Simulation summary

* YGaO3 [Imma]: rMGGAC effective mass of electrons 0.82 m0
* tetramanganese nitride [Pm-3m, no. 221], under biaxial strain of +3% in the (110) plane, other dimensions fixed: DFT-HSE06 computed VBM–CBM gap 0.0 eV
* ordered Ag$_{5}$Te$_{2}$Se$_{0.5}$S$_{0.5}$ [C2, no. 5]: DFT-PBEsol near-Fermi-level density of states (DOS, window half-width ≈ 0.4 eV) 0.353 states/eV per atom
* Na4Tl4As3P [P1]: PET-OMAD-S (machine-learned potential) volume per atom 28 Å^3/atom